Computed values

In2TeSe [R3m] by PET-OMat-S+D3(BJ) (machine-learned potential) → elastic constant C44 11.06 GPa, ν (Hill average) 0.261